the (11-20) MoN2Ti surface [P-6m2, hexagonal] (7.1-Å-thick slab) was studied in SevenNet-l3i5 (machine-learned potential), where its surface energy equals 2.01 J/m2.

The (11-20) surface of CdZnO2 [R3m] (3.4 Å film) was studied in PBEsol+D3, where its ionization potential equals 5.36 eV.

A free-standing 2D crystal of BN [Fmm2, orthorhombic] (3 ML) was studied in rev-vdW-DF2, where its hole mass (harmonic mean over directions) equals 0.698 m_e.

Within AM05, C2NbSi [R3m, rhombohedral] is found to have a computed band gap of 0.00 eV.

Within rVV10, FeGeMn2 [Ama2, orthorhombic] is found to have a density of states within about 0.2 eV of the Fermi level of 0.756 states/eV per atom, a spin polarisation near the Fermi level of 10.43 % and a largest spin moment on one atom of 1.647 μB.

Cl replacing S (next to 3 Nb) in NbS4W [P-6m2, hexagonal] (25% Cl doping) was studied in PBE (remark: doubtful: the average over energy may be far from the value at the Fermi level itself, and can even change the other way), where its density of states within about 0.4 eV of the Fermi level equals 0.024 states/eV per atom.

orthorhombic tridymite (SiO2) [C2221] was studied in HSE06@PBE, where its computed band gap equals 7.36 eV. Experiment gives SiO2 (phase not stated) a band gap of 9.0 eV (300 K).

A film with its surfaces parallel to the (100) planes of ordered W0.5Mo0.5Si2 (approximately 8 Å in thickness, {001}-oriented in the parent tetragonal frame, arsenic in place of the outermost silicon) was studied in LDA, where its density of states within about 0.2 eV of the Fermi level equals 0.734 states/eV per atom.

Au3CdPb [P3m1] was studied in PBEsol, where its density of states within about 0.4 eV of the Fermi level equals 0.310 states/eV per atom.

Within r2SCAN+rVV10, ordered MoS1.5Se0.5 [P2_1/m, monoclinic] is found to have a hole mass (harmonic mean over directions) of 0.793 m_e.

Se substituting for Cl in vacancy-ordered double perovskite Cs2WCl6 [Fm-3m] (1 in 24) was studied in PBEsol (remark: doubtful), where its density of states within about 0.4 eV of the Fermi level equals 0.700 states/eV per atom.

ordered Zn0.5Hg0.5Te [P-4m2, tetragonal] was studied in HSE06, where its computed band gap equals 0.88 eV.